First-principles data

compound, space group, theory, remark, energy of mixing from KGaH and RbGaH in the R-3m structure [meV/atom]
Rb3KGa4H4, "Pm, #6", HSE, doubtful: it includes the strain energy of another functional's geometry, 1.038